Calculated properties

unpassivated, adsorbate-free Si(001) surface, 2×1, reaction SiF4(g) → SiF3* + F* (dissociative adsorption; the two halves go to the two atoms of one dimer) at whichever two nearby dimer atoms give the lowest path (bare Si and bare Si), surface cell area 2.36 nm²; r2SCAN+rVV10; formed Si-Si bond length in the final state (FS): 2.31 Å; F-Si bond length of the newly formed bond in the product: 1.61 Å